Simulation summary

a-InGaZnO₄ (cooling rate 270 K/ps), O atom (bonded to 2 Ga and 1 Zn at 1.84 to 1.99 Å), quenched structure 2, no defects by LAK on r²SCAN geometries (remark: such values missed their lab check; a learned potential made the glass) => ¹⁷O quadrupole coupling C_Q (eQV_zz/h) 4.99 MHz
amorphous InGaZnO_x (In/Ga/Zn molar ratio 3/1/1), O atom (bonded to 1 In, 1 Ga and 2 Zn at 1.91 to 2.32 Å), quenched structure 2, no defects by LAK on r²SCAN geometries (remark: such values missed their lab check; a learned potential made the glass) => ¹⁷O quadrupole coupling C_Q (eQV_zz/h) -2.91 MHz